Computed values

Calculations on CrGaV in C2/m with DFT-r2SCAN yield a plasma frequency of 2.59 eV, a rms Fermi velocity of 3.04 ×10⁵ m/s, a resistivity times mean free path of 24.9 ×10⁻¹⁶ Ω m², a lowest plasma frequency of 2.24 eV, a highest plasma frequency of 2.81 eV and a resistivity times mean free path along best axis of 22.3 ×10⁻¹⁶ Ω m².

Calculations on Co2FeY in R-3m with DFT-r2SCAN yield a plasma frequency of 3.02 eV, a rms Fermi velocity of 2.89 ×10⁵ m/s, a resistivity times mean free path of 18.2 ×10⁻¹⁶ Ω m², a lowest plasma frequency of 2.76 eV, a highest plasma frequency of 3.14 eV and a resistivity times mean free path along best axis of 17.5 ×10⁻¹⁶ Ω m².

Calculations on SScZr in P4/nmm with DFT-r2SCAN yield a plasma frequency of 3.60 eV, a rms Fermi velocity of 3.53 ×10⁵ m/s, a resistivity times mean free path of 14.9 ×10⁻¹⁶ Ω m², a lowest plasma frequency of 3.52 eV, a highest plasma frequency of 3.64 eV and a resistivity times mean free path along best axis of 14.3 ×10⁻¹⁶ Ω m².

Calculations on PtTe in Cmcm with DFT-r2SCAN yield a plasma frequency of 6.28 eV, a rms Fermi velocity of 9.69 ×10⁵ m/s, a resistivity times mean free path of 12.5 ×10⁻¹⁶ Ω m², a lowest plasma frequency of 2.90 eV, a highest plasma frequency of 8.82 eV and a resistivity times mean free path along best axis of 6.70 ×10⁻¹⁶ Ω m².